At the rSCAN level, HfGeO4 in Pmmm (at 5 GPa) shows a hole effective mass (harmonic mean over directions) of 1.935 m₀. According to DFT-PBE, HgSeWO6 in P-421m, no. 113 has a hole effective mass (harmonic mean over directions) of 1.732 m₀. At the r2SCAN+rVV10 level, CoMgO2 in Pmn21, no. 31 (remark: not the ground state) shows a hole effective mass (harmonic mean over directions) of 3.442 m₀ and a largest single-site spin moment (m_max) of 2.415 Bohr magnetons. According to DFT-PBE, M'-YTaO4 in P2/c (+3% biaxial strain in the (100) plane, other dimensions held) has a hole effective mass (harmonic mean over directions) of 2.377 m₀.